A neutral S monovacancy (next to 3 Mo) in Mo₃WS₂Te₆ (Cm) (supercell of 24 atoms) was studied in rev-vdW-DF2, where its calculated E_gap (HOMO-LUMO) equals 0.000 eV.
Within PBEsol+DMFT, MnKF₄ (P2₁/c) is found to have a calculated electronic band gap of 3.2 eV.
Within DFT (PBEsol), a Pb dopant on a Sb site (site 2 of 3) in Pd₃MnLa₂Sb₄ (C222) (1/12 substitution) (remark: not the ground state) is found to have a length of lattice vector a of 6.398 angstrom, a b lattice parameter of 6.420 angstrom, a c-axis lattice parameter of 10.90 angstrom, a mean distance between the dopant and its 4 nearest neighbours of 2.765 angstrom and a relative change in mean atomic volume of 0.332 %.
Within DFT (LDA), the (101) surface of Pt3Ga (I4/mcm) (11.2 Å film) is found to have a near-Fermi-level density of states (DOS, window half-width ≈ 0.2 eV) of 0.660 states/eV per atom.
Within DFT (r2SCAN), the Rh₄Ir₅ (010) surface (Immm) (slab thickness = 8.1 Å) is found to have an electron work function of 4.7 eV.
Within DFT (r2SCAN), a Ru dopant on a Fe site (site 3 of 3) in Fe₁₂Sc (I4/mmm) (1/24 substitution) (remark: doubtful: it includes the strain energy of another functional's geometry) is found to have a substitutional energy of -0.2 eV.
A neutral Si monovacancy (site 6 of 9) in GeSi₉C₂ (Pmm2) (48 atoms per supercell, pure elements as reference) was studied in DFT (r2SCAN), where its formation energy E_f equals 2.2 eV.
the SnScTe (100) surface (P4/nmm) (slab thickness = 10.1 Å) was studied in DFT (LDA), where its electron work function equals 4.6 eV.